{"compound": "c-silicon", "system": "defect pair of a carbon interstitial and substitutional nitrogen (C(i)–N(Si)), lowest formation energy configuration for each q", "method": "r2SCAN", "relaxation volume (charge 0) [Å³]": -20.2, "slope of the formation energy with tensile biaxial strain in the (001) plane (charge 0, minimum over orientations) [meV/%]": 63, "slope of the formation energy with tensile biaxial strain in the (001) plane (charge 0, maximum over orientations) [meV/%]": 338, "slope of the formation energy with tensile strain under uniaxial stress along [110] (charge 0, minimum over orientations) [meV/%]": 14, "slope of the formation energy with tensile strain under uniaxial stress along [110] (charge 0, maximum over orientations) [meV/%]": 221}
{"compound": "cubic iridium (Ir)", "space_group": "Fm-3m, #225", "system": "substitutional selenium (Se(Ir))", "method": "r2SCAN", "relaxation volume (216-site supercell) [Å³]": 3.8, "distance from the defect atom to the nearest Ir atom [Å]": 2.56, "displacement of the Se defect atom from the center of its site [Å]": 0.30, "Bader charge of the Se defect atom [e]": 0.15}
{"compound": "beta-silicon nitride", "system": "defect pair of a vacancy on the nitrogen sublattice and an arsenic atom occupying a nitrogen lattice site (V(N)–As(N)), in the most stable geometry along its diffusion pathway", "method": "PBEsol", "remark": "not checked against measurements", "relaxation volume (charge +1, Fermi level at the valence band top) [Å³]": 10.5, "relaxation volume (charge +1, Fermi level at the conduction band bottom) [Å³]": 12.6}
{"compound": "cubic tantalum monocarbide", "system": "boron interstitial (B(i)), in the most stable geometry along its diffusion pathway", "method": "PBEsol", "remark": "a rival form or path lies close; not checked against measurements", "relaxation volume [Å³]": 7.3}
{"compound": "zinc-blende GaAs", "space_group": "F-43m", "system": "N on As's site next to interstitial H, in its lowest form at each charge", "method": "HSE06", "relaxation volume (charge +1, Fermi level at the valence band top) [Å³]": -9.0, "relaxation volume (charge +1, Fermi level at the conduction band bottom) [Å³]": 9.9, "slope of the formation energy with tensile biaxial strain in the (001) plane (charge +1, Fermi level at the valence band top) [meV/%]": 46, "slope of the formation energy with tensile strain under uniaxial stress along [110] (charge +1, Fermi level at the valence band top, minimum over orientations) [meV/%]": -16, "slope of the formation energy with tensile strain under uniaxial stress along [110] (charge +1, Fermi level at the valence band top, maximum over orientations) [meV/%]": 62}
{"compound": "InGaZnO4", "space_group": "P2/m", "system": "vacancy of O next to a vacancy of Zn, with its cations ordered, in its lowest form at each charge", "method": "DD-r2SCAN", "remark": "not checked against measurements", "relaxation volume (charge 0) [Å³]": -0.1, "slope of the formation energy with tensile biaxial strain in the (001) plane (charge 0) [meV/%]": -114, "slope of the formation energy with tensile strain under uniaxial stress along [100] (charge 0) [meV/%]": -74}
{"compound": "wurtzite aluminum nitride", "system": "iron atom occupying an aluminum lattice site (Fe(Al)), lowest formation energy configuration for each q", "method": "DD-r2SCAN", "remark": "not checked against measurements", "relaxation volume (charge +1, Fermi level at the valence band top) [Å³]": 1.7, "relaxation volume (charge +1, Fermi level at the conduction band bottom) [Å³]": 8.8, "slope of the formation energy with tensile biaxial strain in the (001) plane (charge +1, Fermi level at the valence band top) [meV/%]": -10, "slope of the formation energy with tensile strain under uniaxial stress along [100] (charge +1, Fermi level at the valence band top) [meV/%]": -4}
{"compound": "B2 ruthenium aluminide", "space_group": "Pm-3m, #221", "system": "niobium atom occupying an aluminum lattice site (Nb(Al))", "method": "PBEsol", "remark": "not checked against measurements", "relaxation volume [Å³]": 4.8, "slope of the formation energy with tensile biaxial strain in the (001) plane [meV/%]": -69, "slope of the formation energy with tensile strain under uniaxial stress along [100] [meV/%]": -23}
{"compound": "orthorhombic Al6Re", "space_group": "Cmcm, #63", "system": "rhenium interstitial (Re(i))", "method": "r2SCAN", "remark": "a host atom left its site as it relaxed; may depend on the cell's size; another form has nearly the same energy", "relaxation volume (224-site supercell) [Å³]": 9.2, "distance from the defect atom to the nearest Al atom [Å]": 2.48}
{"compound": "monoclinic CuAl", "space_group": "C2/m, #12", "system": "antisite aluminum on the copper sublattice (Al(Cu)), Cu (2a) site, unit cell with β = 125°", "method": "r2SCAN", "relaxation volume (240-site supercell) [Å³]": 7.0, "distance from the defect atom to the nearest Cu atom [Å]": 2.50}
{"compound": "monoclinic ZrO2", "space_group": "P21/c", "system": "Cl on O's site next to interstitial H, in its lowest form at each charge", "method": "DD-r2SCAN", "remark": "not checked against measurements", "relaxation volume (charge 0) [Å³]": 5.1, "slope of the formation energy with tensile biaxial strain in the (001) plane (charge 0) [meV/%]": -200, "slope of the formation energy with tensile strain under uniaxial stress along [100] (charge 0) [meV/%]": -25}
{"compound": "quartz (silicon dioxide)", "space_group": "P3_221, #154", "system": "defect pair of a vacancy on the silicon sublattice and a fluorine atom occupying an oxygen lattice site (V(Si)–F(O)), lowest formation energy configuration for each q", "method": "DD-r2SCAN", "remark": "depends on the cell's size; not checked against measurements", "relaxation volume (charge -1, Fermi level at the valence band top) [Å³]": -2.5, "relaxation volume (charge -1, Fermi level at the conduction band bottom) [Å³]": -23.1, "slope of the formation energy with tensile biaxial strain in the (001) plane (charge -1, Fermi level at the valence band top) [meV/%]": -76, "slope of the formation energy with tensile strain under uniaxial stress along [100] (charge -1, Fermi level at the valence band top, minimum over orientations) [meV/%]": -56, "slope of the formation energy with tensile strain under uniaxial stress along [100] (charge -1, Fermi level at the valence band top, maximum over orientations) [meV/%]": -7}